DFT results

[HSE06@PBE] InGaSSe [No. 186], 2D slab, 1 layer: calculated band gap E_g = 2.68 eV
[HSE06@PBE] 2H-aluminium nitride, (10-10) slab, 5.4 Å film: calculated band gap E_g = 3.80 eV [experimental value: bulk AlN (wurtzite, P63mc): band gap 6.0 eV (300 K)]